rev-vdW-DF2 gives CFO adsorbed on Rh(211) a nearest surface Rh distance from adsorbate O of 2.15 Å, a nearest surface Rh distance from adsorbate C of 1.95 Å, an intramolecular O–C bond length of the adsorbed species of 1.24 Å and an intramolecular C–F bond length of the adsorbed species of 1.35 Å.